Calculated properties

| crystal | case | functional | remark | isotropic ¹H HFCC [MHz] | smallest-magnitude principal value of the ¹H hyperfine tensor [MHz] | second-strongest principal hyperfine coupling to the hydrogen-1 nucleus [MHz] | ¹H A-tensor principal value (largest by absolute value) [MHz] |
|---|---|---|---|---|---|---|---|
| amorphous InZnO_x (In/Zn = 1/5) | H atom (neighbours Zn at 1.75 Å (which has 3 O), Zn at 1.80 Å (3 O); nearest O at 2.70 and 2.79 Å) at an O vacancy holding one H (charge 0; as H on metal; the missing O was bonded to 1 In and 3 Zn; nearest metals Zn at 1.9 Å, Zn at 2.2 Å, Zn at 2.2 Å, In at 2.7 Å and Zn at 3.1 Å) | HSE06 on r²SCAN geometries | not checked against measurements; a learned potential made the glass; it may ionize in a larger cell; this form is never the stable one in HSE06 | 18.8 | 16.7 | 16.8 | 22.7 |
| amorphous Ga-Zn oxide (Ga:Zn = 5:1) | H atom (neighbours Ga at 1.69 Å (which has 3 O), Ga at 1.78 Å (4 O), Ga at 2.10 Å (3 O); nearest O at 2.46 and 2.48 Å) at an O vacancy holding one H (charge 0; as H on metal; the missing O was bonded to 3 Ga; nearest metals Ga at 1.6 Å, Ga at 1.7 Å, Ga at 2.3 Å, Ga at 3.3 Å and Ga at 3.4 Å) | HSE06 on r²SCAN geometries | not checked against measurements; a learned potential made the glass; this form is never the stable one in HSE06 | 266 | 257 | 258 | 285 |
| amorphous GaZnO_x (Ga/Zn = 1/5) | H atom (neighbours Zn at 1.62 Å (which has 3 O), Zn at 1.73 Å (3 O); nearest O at 2.55 and 2.76 Å) at an O vacancy holding one H (charge 0; as H on metal; the missing O was bonded to 4 Zn; nearest metals Zn at 1.8 Å, Zn at 1.9 Å, Zn at 2.1 Å, Zn at 2.4 Å and Zn at 3.6 Å) | LAK on r²SCAN geometries | not checked against measurements; a learned potential made the glass; this form is never the stable one in HSE06 | 2.6 | 1.3 | 2.0 | 4.4 |
| amorphous Ga-Zn oxide (Ga:Zn = 1:1) | H atom (neighbours Ga at 1.56 Å (which has 2 O), Ga at 1.96 Å (4 O); nearest O at 2.30 and 2.50 Å) at an O vacancy with one H 2.5 Å away (charge 0; as H on metal; the missing O was bonded to 1 Ga and 2 Zn; the metals nearest to the vacant site are Ga at 1.6 Å, Zn at 1.7 Å, Zn at 2.3 Å, Ga at 3.2 Å and Ga at 3.4 Å) | r2SCAN meta-GGA | not checked against measurements; a learned potential made the glass; this form is never the stable one in HSE06 | 160 | 158 | 160 | 163 |
| amorphous GaZnO_x (Ga/Zn = 2/1) | H atom (neighbours Ga at 1.66 Å (which has 3 O), Ga at 1.79 Å (3 O); nearest O at 2.52 and 2.67 Å) at an O vacancy holding one H (charge 0; as H on metal; the missing O was bonded to 3 Ga; nearest metals Ga at 1.7 Å, Ga at 2.0 Å, Ga at 2.0 Å, Zn at 3.5 Å and Ga at 3.5 Å) | LAK on r²SCAN geometries | not checked against measurements; a learned potential made the glass; this form is never the stable one in HSE06 | 124 | 112 | 113 | 146 |